amorphous SiO2 with 4.1×10¹⁴ OH/cm², reaction OH* + EtSH → SEt* + H2O (EtSH = ethanethiol), 1.45 nm² cell / HSE06-D3(BJ)//r2SCAN+rVV10 (remark: r2SCAN+rVV10 missed its lab check on barriers; one patch of a glass that a learned potential made; the slab has a lower form) / surface reaction barrier starting from the adsorbed state 1.76 eV / apparent barrier (transition state vs. separated reactants) 0.86 eV
first intermediate in the aqueous cleavage of the Si-Ge bond of Si(GeH3)(OH)2-GeH3 (a cluster model of SiGe) by water (helped by H3PO4), 3 further explicit waters, etchant at 1 mol/L, associative path; at this point: adduct / B3LYP-D4/C-PCM / length of the Si–Ge bond to the leaving group 2.485 Å
gas-phase reaction CH3CH(CH3)NCHCH3 → CH3CHNCHCH3 + CH3 / r2SCAN+rVV10//PBE0-D3(BJ) (remark: not checked against measurements) / Δ_rH(298 K) 274.5 kJ mol⁻¹
monoclinic ZrO2, silver incorporated on the zirconium sublattice (Ag_Zr), in its lowest form at each charge / r2SCAN (remark: not checked against measurements) / lowest diagonal component of the elastic dipole tensor in its principal axes, for charge state -1 and a Fermi level at the valence band edge (positive if it swells the crystal) -0.7 eV / middle eigenvalue of the elastic dipole tensor, charge state -1, E_F at the valence band maximum (positive for lattice expansion) 3.7 eV / highest principal component of the elastic dipole tensor, P_max (charge state -1, Fermi level at the valence band maximum, positive for expansion of the host) 9.7 eV
Zn substituting for Mo at the (112)[1-10] symmetric tilt grain boundary in C11b MoSi2, 1.22 solute atoms per nm² / r2SCAN / closest Zn-Si approach 2.53 Å / closest Zn-Mo approach 2.98 Å / GB expansion along the plane normal, referenced to the clean GB 0.06 Å
regular silicon-silicon bond near the interface of SiO2 on Si0.75Ge0.25(001) biaxially strained to match silicon, 1.4 Å into the Si0.75Ge0.25 from interface 1, at a site bonded to 1 O + 3 Si / r2SCAN (remark: one site in one model; one charge is only metastable; the same calculation in HSE06 missed its lab check) / energy of the +2/0 transition level relative to the valence-band edge of Si0.75Ge0.25 -1.07 eV
the reaction AlH2(EtCp)* → AlH2* + (EtCp)* on Al-terminated RuAl(100) / harmonic transition-state theory on r2SCAN+rVV10//rev-vdW-DF2 (remark: the same calculation in rev-vdW-DF2 missed its lab check on barriers) / base-10 logarithm of the forward reaction rate constant in s⁻¹ at 200 °C 3.8 / base-10 logarithm of the forward reaction rate constant in s⁻¹ at 300 °C 5.3 / base-10 logarithm of the forward reaction rate constant in s⁻¹ at 400 °C 6.5 / 300 °C reverse rate constant per site at unit coverages, log10(k/s⁻¹) 8.9 / log10 of the reactive sticking probability at 300 °C 0.0
Σ29 (520)[001] symmetric tilt grain boundary in diamond-cubic Si / r2SCAN (remark: not checked against measurements) / σ_GB (grain boundary energy) 0.540 J m⁻² / V_exc/A 0.09 Å